Calculated properties

## Cu monomer on Mo(211)
transition-state theory on r2SCAN+rVV10 results
remark: this method missed its lab check on barriers; the slab's magnetism may be an artefact; the prefactor is assumed, and may be tenfold off
rate per path of exchange with a surface atom (25 °C): 1.3e-17 s⁻¹
rate per path of exchange with a surface atom (100 °C): 9.7e-12 s⁻¹
rate per path of exchange with a surface atom (250 °C): 4.9e-05 s⁻¹
rate per path of exchange with a surface atom (400 °C): 0.26 s⁻¹

## Os monomer on Au(111)
transition-state theory on RPBE with r2SCAN+rVV10's prefactor results
remark: the same calculation in r2SCAN+rVV10 missed its lab check on barriers; the prefactor is assumed, and may be tenfold off
rate per path of exchange with a surface atom (25 °C): 1.3e+07 s⁻¹
rate per path of exchange with a surface atom (100 °C): 1.4e+08 s⁻¹
rate per path of exchange with a surface atom (250 °C): 2.2e+09 s⁻¹
rate per path of exchange with a surface atom (400 °C): 1e+10 s⁻¹

## single Ti adatom on 1.5% biaxially tensile-strained Al(111)
transition-state theory on RPBE with r2SCAN+rVV10's prefactor results
remark: not checked against measurements; the prefactor is assumed, and may be tenfold off
rate per path of exchange with a surface atom (25 °C): 860000 s⁻¹
rate per path of exchange with a surface atom (100 °C): 1.8e+07 s⁻¹
rate per path of exchange with a surface atom (250 °C): 5.7e+08 s⁻¹
rate per path of exchange with a surface atom (400 °C): 3.9e+09 s⁻¹

## Fe monomer on Cu(110)
transition-state theory on r2SCAN+rVV10 results
remark: this method missed its lab check on barriers; the adatom is metastable, as it's lower once it enters or rearranges the surface; a lower route may have been missed; the prefactor is assumed, and may be tenfold off
rate per path of exchange with a surface atom (25 °C): 200000 s⁻¹
rate per path of exchange with a surface atom (100 °C): 5.5e+06 s⁻¹
rate per path of exchange with a surface atom (250 °C): 2.4e+08 s⁻¹
rate per path of exchange with a surface atom (400 °C): 2e+09 s⁻¹

## single Mo adatom on Ru(1 ML, pseudomorphic)/W(110)
transition-state theory on r2SCAN+rVV10 with PBEsol's prefactor results
remark: not checked against measurements; a lower route may have been missed; the slab's magnetism may be an artefact; the clean slab's structure differs between functionals; the added element's arrangement is assumed; the prefactor is assumed, and may be tenfold off
rate per path of exchange with a surface atom (25 °C): 0.68 s⁻¹
rate per path of exchange with a surface atom (100 °C): 250 s⁻¹
rate per path of exchange with a surface atom (250 °C): 210000 s⁻¹
rate per path of exchange with a surface atom (400 °C): 8.7e+06 s⁻¹

## Mn monomer on Ag(110)
transition-state theory on RPBE with r2SCAN+rVV10's prefactor results
remark: the same calculation in r2SCAN+rVV10 missed its lab check on barriers; the prefactor is assumed, and may be tenfold off
rate per path of exchange with a surface atom (25 °C): 2.6e+10 s⁻¹
rate per path of exchange with a surface atom (100 °C): 6.2e+10 s⁻¹